Simulation summary

- MnNiZn (I4mm): r²SCAN lattice mismatch strain with MgAl2O4(001) for the best simple match that retains symmetry 5.6 %
- FeCoB (P4/mbm): r²SCAN lattice mismatch strain with MgAl2O4(001) for the best simple match that retains symmetry 13 %
- Ta3Co5B2 (P4/mbm): r²SCAN lattice mismatch strain with MgAl2O4(001) for the best simple match that retains symmetry 8.1 %